DFT results

When AlB5N6 (space group P3m1) (+2.25% biaxial strain in the (0001) plane, other dimensions held) is calculated with revTPSS, the calculated energy gap is 3.74 eV.